{"compound": "melt-quenched amorphous In0.86Zn0.14O1.43", "method": "r2SCAN+rVV10", "remark": "a learned potential made the glass", "ε_∞": 4.64, "ε(0)": 17.5}
{"compound": "amorphous Si42Al34Mg24 oxide", "method": "r2SCAN+rVV10", "remark": "a learned potential made the glass", "ε_∞": 2.52, "ε(0)": 6.71}
{"compound": "a-Hf–Ta–La–O (13.1 at.% Hf, 11.5 at.% Ta, 8.2 at.% La and 67.2 at.% O)", "method": "r2SCAN+rVV10", "remark": "a learned potential made the glass", "ε_∞": 4.35, "ε(0)": 22.1}
{"compound": "melt-quenched amorphous Ta0.91Ti0.09O2.455", "method": "r2SCAN+rVV10", "remark": "a learned potential made the glass", "ε_∞": 4.41, "ε(0)": 21.7}
{"compound": "amorphous Si46C25N19H10 at 2.580 g/cm³", "method": "r2SCAN+rVV10", "remark": "a learned potential made the glass", "ε_∞": 6.57, "ε(0)": 12.1}
{"compound": "amorphous N39H31Si30 at 2.412 g/cm³", "method": "r2SCAN+rVV10", "remark": "a learned potential made the glass", "ε_∞": 3.85, "ε(0)": 7.36}
{"compound": "amorphous Zn48Ge30Ga12W10 oxide", "method": "r2SCAN+rVV10", "remark": "a learned potential made the glass", "ε_∞": 3.55, "ε(0)": 11.2}
{"compound": "melt-quenched amorphous Ta0.64Si0.36O2.32", "method": "r2SCAN+rVV10", "remark": "a learned potential made the glass", "ε_∞": 3.34, "ε(0)": 11.1}
{"compound": "amorphous Ge32Te40Se28", "method": "r2SCAN+rVV10", "remark": "a learned potential made the glass", "ε_∞": 11.4, "ε(0)": 18.7}
{"compound": "melt-quenched amorphous Sn0.65Ga0.29In0.06O1.825", "method": "r2SCAN+rVV10", "remark": "a learned potential made the glass", "ε_∞": 4.21, "ε(0)": 14.8}
{"compound": "melt-quenched amorphous Si0.59Sr0.24B0.17OxNy (N/(N+O) = 0.54)", "method": "r2SCAN+rVV10", "remark": "a learned potential made the glass", "ε_∞": 3.16, "ε(0)": 8.42}
{"compound": "melt-quenched amorphous Si0.8Zr0.2O2", "method": "r2SCAN+rVV10", "remark": "a learned potential made the glass; the cells have voids", "ε_∞": 2.49, "ε(0)": 5.45}
{"compound": "amorphous Al49B39Si12 oxynitride with 35% N", "method": "r2SCAN+rVV10", "remark": "a learned potential made the glass", "ε_∞": 3.10, "ε(0)": 7.56}
{"compound": "melt-quenched amorphous As10S14Se76", "method": "r2SCAN+rVV10", "remark": "a learned potential made the glass", "ε_∞": 7.20, "ε(0)": 9.35}
{"compound": "melt-quenched amorphous Si0.67La0.19Al0.14O1.835", "method": "r2SCAN+rVV10", "remark": "a learned potential made the glass", "ε_∞": 2.60, "ε(0)": 7.23}
{"compound": "melt-quenched amorphous La0.59Hf0.31Zr0.05Te0.05O1.705", "method": "r2SCAN+rVV10", "remark": "a learned potential made the glass", "ε_∞": 4.27, "ε(0)": 23.6}
{"compound": "amorphous Sn52Zn28Ge20 oxide", "method": "r2SCAN+rVV10", "remark": "a learned potential made the glass", "ε_∞": 3.98, "ε(0)": 13.7}
{"compound": "melt-quenched amorphous Zr0.5Ti0.4Ba0.1O1.9", "method": "r2SCAN+rVV10", "remark": "a learned potential made the glass", "ε_∞": 4.69, "ε(0)": 24.6}
{"compound": "melt-quenched amorphous In0.9Mg0.1O1.45", "method": "r2SCAN+rVV10", "remark": "a learned potential made the glass", "ε_∞": 4.37, "ε(0)": 15.8}
{"compound": "melt-quenched amorphous Si0.7K0.3O1.55", "method": "r2SCAN+rVV10", "remark": "a learned potential made the glass; the cells have voids", "ε_∞": 2.17, "ε(0)": 6.12}
{"compound": "amorphous Ta50Ti29Al21 oxide", "method": "r2SCAN+rVV10", "remark": "a learned potential made the glass", "ε_∞": 4.24, "ε(0)": 18.0}
{"compound": "melt-quenched amorphous O0.6667Al0.1667P0.1667", "method": "r2SCAN+rVV10", "remark": "a learned potential made the glass", "ε_∞": 2.31, "ε(0)": 4.80}
{"compound": "melt-quenched amorphous Bi0.58Hf0.24Ta0.18O1.8", "method": "r2SCAN+rVV10", "remark": "a learned potential made the glass", "ε_∞": 4.92, "ε(0)": 29.5}
{"compound": "melt-quenched amorphous As20Ge36Se44", "method": "r2SCAN+rVV10", "remark": "a learned potential made the glass", "ε_∞": 10.6, "ε(0)": 16.6}